Simulation summary

When the reaction HfCp(NMe2)3 → C11H22HfN3* + H* (by C-H scission; HfCp(NMe2)3 = (cyclopentadienyl)tris(dimethylamido)hafnium) at a full inhibitor layer of benzaldehyde (bound by benzaldehyde → C7H5O* + ½ H2; 2.5 per nm²), less one molecule per cell, on bare (0001) face of ruthenium (A = 1.57 nm² per cell) is calculated with r²SCAN+rVV10 (remark: an unconfirmed saddle), the transition-state C–H distance (reacting atoms) is 1.80 Å, the transition-state H–Ru distance (reacting atoms) is 1.85 Å and the transition-state C–Ru distance (reacting atoms) is 2.88 Å.
When the reaction HfCp(NMe2)3 → C11H22HfN3* + H* (by C-H scission; HfCp(NMe2)3 = (cyclopentadienyl)tris(dimethylamido)hafnium) at a full inhibitor layer of pyrrole (bound by pyrrole → C4H4N* + ½ H2; 4.7 per nm²) on bare (110) face of tungsten (A = 1.48 nm² per cell) is calculated with r²SCAN+rVV10, the transition-state C–H distance (reacting atoms) is 1.85 Å, the transition-state H–W distance (reacting atoms) is 2.01 Å and the transition-state C–W distance (reacting atoms) is 3.66 Å.